Calculated properties

## Ti2InC [P63/mmc]
PBEsol results
a-axis length: 3.108 angstrom
c-axis lattice parameter: 14.03 angstrom
calculated density: 6.300 g cm⁻³
mean nearest-neighbour (NN) spacing: 2.330 angstrom
experimental value: a = 3.13, c = 14.06 Å (MAX phase), density = 6.19 g/cm³ (X-ray diffraction)

## 3C-SiC [F-43m]
RPBE results
CBM effective mass: 0.29 m_0
experimental value: electron mass = 0.31 m_e (zincblende)